Calculated properties

Q: What does r2SCAN meta-GGA give for B2 RuAl (biaxial ε∥ = +0.75%, (110) plane)?
A: The minimum optical phonon frequency ω_min at the Γ point (imaginary modes negative) is 308.4 1/cm.

Q: What does B3LYP give for Li2MgGeSe3S (P1)?
A: The theoretical direct gap Eg,dir is 3.459 eV.

Task: estimate the MACE-MPA-0 (machine-learned potential) result for TiRuIrPt (Pmmm).
Answer: isotropic shear modulus μ (Hill approximation) 139.0 GPa, Hill-averaged Young's modulus 355.2 GPa, Hill-averaged Poisson ratio 0.277, vL (polycrystal) 5.469 km s⁻¹, polycrystalline transverse sound velocity 3.035 km s⁻¹ and Debye characteristic temperature from elastic data 410.4 K

Q: What does HISS give for Li3BrI2 (Imm2)?
A: The theoretical band gap is 5.64 eV.

Q: What does r2SCAN meta-GGA give for AlBP2 (P3m1) (at p = 5 GPa)?
A: The ΔV/V is -4.143 %.

Q: What does r2SCAN meta-GGA give for intermetallic AlCoRhNi (Pmmm) (remark: doubtful: the cell and its end members may not have kept one structure)?
A: The formation energy referenced to the P4/mmm phases of AlCo2Ni and AlRh2Ni is 0.400 meV per atom.

Task: estimate the revPBE0 result for Li2ZnGeTe4 (I-42m).
Answer: theoretical band gap 1.94 eV

Q: What does SOGGA give for Al2In2PAs3 (C2/m) (biaxial ε∥ = +1.2%, (001) plane)?
A: The V/N is 19.8 A^3/atom.

Task: estimate the HSE06 hybrid DFT result for aluminum rhodium fluoride (AlRhF6) (R-3).
Answer: theoretical band gap 4.30 eV

Q: What does DFT-LDA give for CdGaAsS (R3m) (+2% (0001) biaxial strain, out-of-plane dimension fixed)?
A: The E_strained − E_unstrained is 9.007 meV per atom and the average in-plane stress (tensile positive) is 3.058 GPa.

Task: estimate the TM result for Al2In2PAsSb2 (Cm).
Answer: V/N 27.5 A^3/atom

Q: What does r²SCAN+D3(BJ) give for chalcopyrite CuBSe2 (biaxial ε∥ = +1.5%, (001) plane)?
A: The theoretical direct gap Eg,dir is 1.568 eV.